Calculated properties

Q: What does r2SCAN+rVV10 give for the reaction HfCl4 → HfCl3* + Cl* at a full inhibitor layer of butanal (bound by butanal → C4H7O* + ½ H2; 4.0 per nm²), less one molecule per cell, on bare W(110) (1.48 nm² cell)?
A: The reacting Hf-Cl distance at the transition state is 2.70 Å and the reacting Cl-W distance at the transition state is 2.48 Å.

Task: estimate the r2SCAN+rVV10 result for the reaction HfCl4 → HfCl3* + Cl* at a full inhibitor layer of trimethoxy(propyl)silane (bound by Si(nPr)(OMe)3 → SiC6H15O3* + ½ H2; 1.8 per nm²) on clean Pt(111) (1.67 nm² periodic slab model).
Answer: reacting Hf-Cl distance at the transition state 3.07 Å and reacting Cl-Pt distance at the transition state 2.36 Å

Task: estimate the r2SCAN+rVV10 result for the reaction HfCl4 → HfCl3* + Cl* at a full inhibitor layer of butylphosphonic acid (bound by BuPO3H2 → PC4H10O3* + ½ H2; 5.9 per nm²), less one molecule per cell, on clean Mo(110) (1.54 nm² periodic slab model) (remark: an unconfirmed saddle; the reference layer relaxed to a lower form).
Answer: reacting Hf-Cl distance at the transition state 3.29 Å and reacting Cl-Mo distance at the transition state 2.59 Å

Q: What does r2SCAN+rVV10 give for the reaction HfCl4 → HfCl3* + Cl* at a full inhibitor layer of bis(dimethylamino)dimethylsilane (bound by SiMe2(NMe2)2 → SiC6H17N2* + ½ H2; 1.9 per nm²), less one molecule per cell, on clean Ru(0001) (1.57 nm² periodic slab model)?
A: The reacting Hf-Cl distance at the transition state is 3.19 Å, the reacting Hf-Ru distance at the transition state is 2.85 Å and the reacting Cl-Ru distance at the transition state is 2.41 Å.

Q: What does r2SCAN+rVV10 give for the reaction HfCpCl3 → Hf(C5H5)Cl2* + Cl* (HfCpCl3 = trichloro(cyclopentadienyl)hafnium) at a full inhibitor layer of aniline (bound by aniline → C6H6N* + ½ H2; 5.4 per nm²), less one molecule per cell, on clean Cu(111) (1.48 nm² periodic slab model)?
A: The reacting Hf-Cl distance at the transition state is 3.54 Å and the reacting Cl-Cu distance at the transition state is 3.48 Å.

Q: What does r2SCAN+rVV10 give for the reaction HfCl4 → HfCl3* + Cl* at a full inhibitor layer of acetic acid (bound by AcOH + OH* → C2H3O2* + H2O; 3.8 per nm²), less one molecule per cell, on model ruthenium native oxide, disordered RuO<sub>2</sub> on Ru(0001), OH density 3.8 per nm² (1.57 nm² periodic slab model) (remark: one patch of a glass that a learned potential made; the reference layer relaxed to a lower form)?
A: The reacting Hf-Cl distance at the transition state is 3.16 Å and the reacting Cl-Ru distance at the transition state is 2.41 Å.

Q: What does r2SCAN+rVV10 give for the reaction HfCl4 → HfCl3* + Cl* at a full inhibitor layer of pyridine (bound by pyridine → C5H4N* + H*; 3.8 per nm²), less one molecule per cell, on clean (001) surface of C54-TiSi<sub>2</sub> (1.57 nm² periodic slab model) (remark: the slab has a lower form)?
A: The reacting Hf-Cl distance at the transition state is 3.95 Å, the reacting Hf-Ti distance at the transition state is 3.41 Å and the reacting Cl-Ti distance at the transition state is 2.34 Å.